{"compound": "Ti₆RhCu", "space_group": "Fmmm", "system": "substitutional nickel on the copper site (Ni_Cu), sublattice concentration 1/4", "method": "optB88-vdW", "near-Fermi-level density of states (DOS, window half-width ≈ 0.4 eV) [states/eV per atom]": 1.064}
{"compound": "CaPt3B", "space_group": "P-31m", "system": "neutral Ca interstitial, 30-atom cell", "method": "r2SCAN", "near-Fermi-level density of states (DOS, window half-width ≈ 0.4 eV) [states/eV per atom]": 0.314}
{"compound": "Ti₂Pd₃Ag", "space_group": "P4/mmm", "system": "neutral titanium on the palladium site (Ti_Pd) (next to 4 Pd and 8 Ti), 24-site supercell", "method": "PBEsol", "near-Fermi-level density of states (DOS, window half-width ≈ 0.4 eV) [states/eV per atom]": 1.017}
{"compound": "WRh₃", "space_group": "P6₃/mmc", "system": "substitutional strontium on the rhodium site (Sr_Rh), 16.7% Sr substitution", "method": "r2SCAN-L", "near-Fermi-level density of states (DOS, window half-width ≈ 0.4 eV) [states/eV per atom]": 0.698}